DFT results

* SiH3(NiPr2) adsorbed on the clean Cu2O(111) surface, adsorbed without dissociation, 0.81/nm²: r2SCAN+rVV10 (remark: at best metastable, as a reacted form is lower in r2SCAN+rVV10) minimum Si-Cu distance between adsorbate Si and surface Cu 2.56 Å, minimum H-Cu distance between adsorbate H and surface Cu 1.54 Å, largest-magnitude change in Si-H bond length on adsorption (signed) 0.114 Å, largest-magnitude change in Si-N bond length on adsorption (signed) -0.019 Å